Task: estimate the DFT (r2SCAN) result for BaNiNpS$_{3}$ (space group Cmcm).
Answer: r.m.s. amplitude of vibration of barium parallel to the a axis at 298 K 0.082 Å, root mean square displacement (RMSD) of Ba along the crystallographic b axis at 298 K 0.094 Å, rms vibrational amplitude of barium in the c direction at 298 K 0.131 Å, r.m.s. amplitude of vibration of nickel parallel to the a axis at 298 K 0.111 Å, root mean square displacement (RMSD) of Ni along the crystallographic b axis at 298 K 0.103 Å and rms vibrational amplitude of nickel in the c direction at 298 K 0.092 Å

Task: estimate the r²SCAN+rVV10 result for BaAsS3 (space group P21/c).
Answer: r.m.s. amplitude of vibration of sulfur parallel to the a axis at 298 K 0.134 Å, root mean square displacement (RMSD) of S along the crystallographic b axis at 298 K 0.139 Å and rms vibrational amplitude of sulfur in the c direction at 298 K 0.123 Å

Task: estimate the DFT (r2SCAN) result for ordered Cd$_{0.5}$Zn$_{0.5}$SiP$_{2}$ (space group I-4).
Answer: rms vibrational amplitude of phosphorus in the c direction at 298 K 0.083 Å and rms thermal displacement of P atoms normal to the c axis at 298 K 0.081 Å

Task: estimate the DFT (r2SCAN) result for Cs$_{2}$Zr(IO$_{3}$)$_{6}$ (space group R-3).
Answer: rms vibrational amplitude of cesium in the c direction at 298 K 0.120 Å, rms thermal displacement of Cs atoms normal to the c axis at 298 K 0.137 Å, rms vibrational amplitude of zirconium in the c direction at 298 K 0.098 Å, rms thermal displacement of Zr atoms normal to the c axis at 298 K 0.097 Å, rms vibrational amplitude of iodine in the c direction at 298 K 0.108 Å and rms thermal displacement of I atoms normal to the c axis at 298 K 0.104 Å

Q: What does r²SCAN+U give for NaSrFeF$_{6}$ (space group P2$_{1}$2$_{1}$2$_{1}$)?
A: The r.m.s. amplitude of vibration of sodium parallel to the a axis at 298 K is 0.120 Å, the root mean square displacement (RMSD) of Na along the crystallographic b axis at 298 K is 0.127 Å, the rms vibrational amplitude of sodium in the c direction at 298 K is 0.121 Å, the r.m.s. amplitude of vibration of strontium parallel to the a axis at 298 K is 0.097 Å, the root mean square displacement (RMSD) of Sr along the crystallographic b axis at 298 K is 0.123 Å and the rms vibrational amplitude of strontium in the c direction at 298 K is 0.105 Å.

Q: What does r²SCAN+U give for CoSnTeO$_{6}$ (space group P-31c)?
A: The rms vibrational amplitude of cobalt in the c direction at 298 K is 0.083 Å, the rms thermal displacement of Co atoms normal to the c axis at 298 K is 0.075 Å, the rms vibrational amplitude of tin in the c direction at 298 K is 0.080 Å, the rms thermal displacement of Sn atoms normal to the c axis at 298 K is 0.056 Å, the rms vibrational amplitude of tellurium in the c direction at 298 K is 0.063 Å and the rms thermal displacement of Te atoms normal to the c axis at 298 K is 0.053 Å.

Q: What does r²SCAN+rVV10 give for PdGeS$_{3}$ (space group C2/m)?
A: The r.m.s. amplitude of vibration of palladium parallel to the a axis at 298 K is 0.120 Å, the root mean square displacement (RMSD) of Pd along the crystallographic b axis at 298 K is 0.085 Å, the rms vibrational amplitude of palladium in the c direction at 298 K is 0.112 Å, the r.m.s. amplitude of vibration of germanium parallel to the a axis at 298 K is 0.129 Å, the root mean square displacement (RMSD) of Ge along the crystallographic b axis at 298 K is 0.085 Å and the rms vibrational amplitude of germanium in the c direction at 298 K is 0.113 Å.

Task: estimate the DFT (r2SCAN) result for α-copper(II) orthovanadate.
Answer: r.m.s. amplitude of vibration of oxygen parallel to the a axis at 298 K 0.101 Å, root mean square displacement (RMSD) of O along the crystallographic b axis at 298 K 0.125 Å and rms vibrational amplitude of oxygen in the c direction at 298 K 0.105 Å

Task: estimate the DFT (r2SCAN) result for LaNi$_{2}$As$_{2}$ (space group P4/nmm).
Answer: rms vibrational amplitude of lanthanum in the c direction at 298 K 0.078 Å, rms thermal displacement of La atoms normal to the c axis at 298 K 0.074 Å, rms vibrational amplitude of nickel in the c direction at 298 K 0.082 Å, rms thermal displacement of Ni atoms normal to the c axis at 298 K 0.115 Å, rms vibrational amplitude of arsenic in the c direction at 298 K 0.076 Å and rms thermal displacement of As atoms normal to the c axis at 298 K 0.080 Å

Q: What does DFT (r2SCAN) give for MgTiNi$_{2}$Sb$_{2}$ (space group I-42d)?
A: The rms vibrational amplitude of magnesium in the c direction at 298 K is 0.083 Å, the rms thermal displacement of Mg atoms normal to the c axis at 298 K is 0.085 Å, the rms vibrational amplitude of titanium in the c direction at 298 K is 0.068 Å, the rms thermal displacement of Ti atoms normal to the c axis at 298 K is 0.067 Å, the rms vibrational amplitude of nickel in the c direction at 298 K is 0.071 Å and the rms thermal displacement of Ni atoms normal to the c axis at 298 K is 0.070 Å.

Q: What does r²SCAN+U+rVV10 give for Rb$_{3}$Mn$_{2}$Br$_{2}$Cl$_{5}$ (space group I4/mmm)?
A: The rms vibrational amplitude of rubidium in the c direction at 298 K is 0.147 Å, the rms thermal displacement of Rb atoms normal to the c axis at 298 K is 0.162 Å, the rms vibrational amplitude of manganese in the c direction at 298 K is 0.119 Å, the rms thermal displacement of Mn atoms normal to the c axis at 298 K is 0.108 Å, the rms vibrational amplitude of bromine in the c direction at 298 K is 0.116 Å and the rms thermal displacement of Br atoms normal to the c axis at 298 K is 0.168 Å.

Task: estimate the r²SCAN+rVV10 result for BaCaMgSb2 (space group Cmc21).
Answer: r.m.s. amplitude of vibration of magnesium parallel to the a axis at 298 K 0.101 Å, root mean square displacement (RMSD) of Mg along the crystallographic b axis at 298 K 0.108 Å, rms vibrational amplitude of magnesium in the c direction at 298 K 0.125 Å, r.m.s. amplitude of vibration of antimony parallel to the a axis at 298 K 0.091 Å, root mean square displacement (RMSD) of Sb along the crystallographic b axis at 298 K 0.100 Å and rms vibrational amplitude of antimony in the c direction at 298 K 0.111 Å